Simulation summary

According to r²SCAN, the (10-17) surface plane of PbS$_{2}$Sc in R-3m has a surface energy of 0.30 J/m2.
At the r2SCAN+rVV10 level, As$_{20}$OsRe$_{8}$Si in C2/m shows a volume of 16.8 Å³/atom.